BaS3 in P-421m | r2SCAN meta-GGA | net moment 0.0 μB/atom
film of rhombohedral Bi (011̄2) on hexagonal Hf (0001) | r2SCAN+rVV10 | work of separation 2.48 J/m² | shortest distance across 3.03 Å | contact potential -0.519 eV
BiOCl/Mo₀.₅W₀.₅S₂ heterobilayer | r2SCAN+rVV10 with HSE06 band edges (remark: this method failed a lab check: barrier for holes) | hole barrier from the lower sheet into the upper 2.12 eV
film of monoclinic ZnWO₄ (110) on orthorhombic BaMgF₄ (010), lattice match 2 | r2SCAN+rVV10 | work of separation 0.439 J/m² | shortest distance across 2.22 Å | interface dipole 0.936 eV
monoclinic Al₂O₃ (100) on perovskite CaSnO₃ (010) | r2SCAN+rVV10 with HSE06 band edges | valence offset (film less substrate) -0.107 eV | conduction offset (film less substrate) 2.32 eV
HfO₂ (210) (polar orthorhombic hafnia type)/Ta (110) interface | r2SCAN+rVV10 with HSE06 band edges | electron barrier 1.92 eV
film of CoV on amorphous Al₂O₃ | r2SCAN with HSE06 band edges (remark: a learned potential made the glass; doubtful) | hole barrier 4.39 eV
ZrTe₂–1L ZrS₂ interface | r2SCAN+rVV10 | unrelaxed work of separation 0.236 J/m² | spacing 3.44 Å | work function of the contact 5.04 eV | change of vacuum level on adding the sheet 0.302 eV
Nb₂Bi₂PbO₉ in #36 | r2SCAN meta-GGA | density 8.03 g/cm³ | energy above competing phases -1 meV/atom | cohesive energy 5.41 eV/atom
film of cubic PtP₂ (100) on cubic Si (100) | r2SCAN+rVV10 | work of separation 2.19 J/m² | shortest distance across 2.26 Å | interface dipole 0.725 eV
orthorhombic GeSe (100) on hexagonal GaS (0001) | r2SCAN+rVV10 with HSE06 band edges | valence offset (film less substrate) 1.14 eV | conduction offset (film less substrate) 0.192 eV
Fe7Al in I4/mmm | r2SCAN meta-GGA (remark: the crystal is unstable) | energy given off on taking up solid Al 0.93 eV per Al atom